Simulation summary

Y5Bi4S (I4/m), neutral S-on-Bi antisite, 30-atom cell, from the pure elements / DFT (PBEsol) / formation enthalpy: -1.8 eV
ScCu2Ag3 (Imm2) / DFT (r2SCAN) / calculated energy band gap: 0.0 eV
Ta2NbP3 (R32) / DFT (r2SCAN) / N(E) within ~0.2 eV of EF: 0.145 states/eV per atom
FePt2Au (R-3m), (11-20) surface, 4.1 Å film / r²SCAN+rVV10 / N(E) within ~0.2 eV of EF: 0.642 states/eV per atom / degree of spin polarisation around EF: -36.74 % / highest spin magnetic moment among all atomic sites: 3.344 Bohr magnetons
Heusler MnFe2Al (Fm-3m), (110) surface, 6.0 Å film / r²SCAN+rVV10 (remark: not the ground state; doubtful: it includes the strain energy of another functional's geometry) / surface formation energy: 2.3 J/m^2
Ga3AlP2Sb2 (R3m) / SOGGA / N(E) within ~0.4 eV of EF: 0.061 states/eV per atom
Zn2In2O5 (R3m) / N12 / calculated min. direct gap: 1.240 eV
HfNi2ZnAl4 (I4/mmm), Ta_Hf, 1 out of 4 / hybrid DFT (HSE06) / substitution energy: 0.3 eV
Y6AlTe2 (P-62m), neutral Te_i, 27-atom supercell, elemental reference states / r²SCAN+SOC (remark: doubtful: it includes the strain energy of another functional's geometry) / formation enthalpy: -0.3 eV
zinc blende AlN, Ru_Al, with 3.7% ruthenium / hybrid DFT (HSE06) / calculated max. energy gap near EF: 1.497 eV / calculated gap between the highest occupied and lowest unoccupied levels: 0.000 eV / net spin magnetization integrated over the cell: 1 Bohr magnetons / highest spin magnetic moment among all atomic sites: 0.415 Bohr magnetons; vs lab value: undoped AlN (zinc blende, F-43m): band gap 5.34 eV (indirect)
Ta3WMo2 (101) (P4/mmm), 9.1 Å slab / DFT (PBEsol) / N(E) within ~0.2 eV of EF: 0.845 states/eV per atom
Nb3S4 (P6_3/m), Al_Nb, 1 out of 12 / PET-OMAD-S (machine-learned potential) / substitution energy: 1.4 eV
Y3PdAl3Si2, film with its surfaces parallel to the (10-10) planes, ≈12-Å-thick layer with the outermost Y substituted by Gd, indices in the ordered crystal's lattice basis / DFT (PBEsol) / N(E) within ~0.2 eV of EF: 0.379 states/eV per atom / degree of spin polarisation around EF: -18.99 % / highest spin magnetic moment among all atomic sites: 6.986 Bohr magnetons
Ni3Ge4 (C2/m) / PET-OMat-S (machine-learned potential) / shear modulus (VRH average): 54.13 GPa / E_VRH: 141.9 GPa / Poisson's ratio νH in the Hill approximation: 0.310 / polycrystalline longitudinal sound velocity: 5.068 km s⁻¹ / polycrystalline transverse sound velocity: 2.657 km s⁻¹ / θD^el: 363.4 K
Te4O9 (R-3), Bi_Te (6-fold site), 1 out of 8 / HSE06+D3(BJ) (remark: doubtful) / net spin magnetization integrated over the cell: 0.250 Bohr magnetons / highest spin magnetic moment among all atomic sites: 0.020 Bohr magnetons
Mg4La2IrRh (Amm2), Ca_Mg (next to 2 Ir, 5 La, 4 Mg and 1 Rh), 1 out of 12 / SCAN+rVV10 (remark: doubtful: it includes the strain energy of another functional's geometry) / substitution energy: 0.6 eV
TiNb4Mo5 (P4/mmm) / BEEF-vdW / N(E) within ~0.2 eV of EF: 0.859 states/eV per atom
Sc3Ir2Cu (P4/mmm), neutral Sc_Ir, supercell of 24 atoms / r²SCAN+SOC / N(E) within ~0.4 eV of EF: 0.551 states/eV per atom
Rh4Zn3Sb (I4/mmm), (100) surface, 4.3 Å film / DFT (r2SCAN) / average nearest-neighbour interatomic distance: 2.583 Å / film thickness (nucleus to nucleus): 2.738 Å / separation of the closest pair of atoms: 2.563 Å
KBiSTe (11-20) (R3m), 8.6 Å slab / DFT-LDA (remark: doubtful: it includes the strain energy of another functional's geometry) / surface formation energy: 0.5 J/m^2
YHfCu10 (Pmmm) / DFT-LDA / N(E) within ~0.4 eV of EF: 0.598 states/eV per atom
HgZnTe2 (I-42d) / DFT (PBEsol) / enthalpy of formation: -0.3 eV atom⁻¹
Cd3HgS4 (P-43m), Ga substituting for Hg, 1 in 4 / TPSS (remark: doubtful: it includes the strain energy of another functional's geometry) / substitution energy: -0.6 eV
PuCu2Si2 (I4/mmm), Ni_Cu, 1 out of 10 / DFT (r2SCAN) (remark: not the ground state) / N(E) within ~0.4 eV of EF: 0.648 states/eV per atom / degree of spin polarisation around EF: 54.99 % / net spin magnetization integrated over the cell: 25.03 Bohr magnetons / highest spin magnetic moment among all atomic sites: 4.795 Bohr magnetons